When decomposition of adsorbed Mo(C6H6)(CO) to adsorbed Mo(C6H6) and adsorbed CO on Mo(110) with 8.0 preadsorbed O atoms per nm² (1.12 nm² cell) is calculated with rev-vdW-DF2 (remark: the barrier may be too high, as the path starts above the reactants' lowest state; the layer rearranges into a higher form than its reference, and a lower one may exist), the length of the breaking Mo-C bond in the transition state is 2.39 angstrom, the rigid-slab imaginary frequency at the first-order saddle point, given as a positive number is 54 cm-1, the transition-state net Bader charge of the adsorbate is 0.12 e and the change in forward activation energy on including zero-point energy is 0.03 eV.